crystal, system, theory, remark, vacancy-mediated migration barrier into an adjacent Zr vacancy [eV]
Zr-site Au in amorphous ZrB2, unweighted average over sites, PBEsol on r2SCAN geometries, not checked against measurements; a learned potential made the glass; some hops end in hardly any well; only 2 sites gave a value; sites were chosen for an easy hop of the host's atom, 0.73